Mo5NbTa4 (space group No. 123) was studied in PBEsol, where its density of states within about 0.2 eV of the Fermi level equals 0.659 states/eV per atom.

Within RS-DDH, the point defect Cl_F in AgAuF6 (space group No. 149) (1 in every 18 substituted) is found to have a calculated widest gap near the Fermi level of 2.690 eV and a calculated gap between filled and empty levels of 2.690 eV.

Within PBEsol, C40 TaGe2 (space group No. 181) is found to have a density of states within about 0.2 eV of the Fermi level of 0.368 states/eV per atom.

ZrTaHf (space group No. 156) was studied in PBEsol+SOC, where its density of states within about 0.4 eV of the Fermi level equals 1.339 states/eV per atom.

Within PET-OMat-S (machine-learned potential), Pd3FeTi4 (space group No. 123) is found to have a shear modulus (Hill average) of 45.69 GPa, a Young's modulus (Hill average) of 124.6 GPa, an elastic constant C11 of 213.7 GPa, an elastic constant C12 of 98.13 GPa, an elastic constant C13 of 133.1 GPa and an elastic constant C33 of 219.3 GPa.

Within SevenNet-0 (machine-learned potential), the (100) surface of IrTi2Si2 (space group No. 127) (6.1 Å thick film) is found to have a surface energy of 1.80 J/m².

The (110) surface of RuWTi2 (space group No. 123) (6.5 Å thick film) was studied in optB88-vdW (remark: doubtful: it includes the strain energy of another functional's geometry), where its surface energy equals 2.80 J/m².

B2 AlSc (space group No. 221) was studied in WC, where its density of states within about 0.4 eV of the Fermi level equals 0.530 states/eV per atom.

The (11-20) surface of La3P2S (space group No. 164) (4.2 Å thick film) was studied in r2SCAN, where its mean distance to the nearest neighbour equals 2.757 Å, its distance between the film's outermost nuclei equals 2.010 Å and its shortest distance between two atoms equals 2.740 Å.

Within N12, the neutral point defect Ag_Pt (site 3 of 5) in Zn3AgPt12 (space group No. 123) (simulation box of 32 atoms) is found to have a density of states within about 0.4 eV of the Fermi level of 0.777 states/eV per atom.

Rb2RuI6 (space group Fm-3m) was studied in PBEsol, where its formation energy equals -0.88 eV per atom.

Within HSE06, the point defect Sr_Ba in Al2CaBa2P4 (space group No. 12) (doped with 12.5% strontium) is found to have a calculated widest gap near the Fermi level of 1.053 eV and a calculated gap between filled and empty levels of 1.053 eV.

Within HSE06, the point defect Mg_In in Ga2In2PAs3 (space group No. 35) (1 in every 8 substituted) is found to have a calculated widest gap near the Fermi level of 0.903 eV and a calculated gap between filled and empty levels of 0.000 eV.

Y5Ge3 (space group No. 69) was studied in N12, where its density of states within about 0.4 eV of the Fermi level equals 1.000 states/eV per atom.

A neutral Cu vacancy (site 4 of 5) in SrMgCu10 (space group Pmmm) (24-atom cell) was studied in OFR2, where its density of states within about 0.4 eV of the Fermi level equals 0.346 states/eV per atom.

NiPdHf2Si2 (space group No. 160) was studied in PBEsol, where its bulk modulus equals 161 GPa.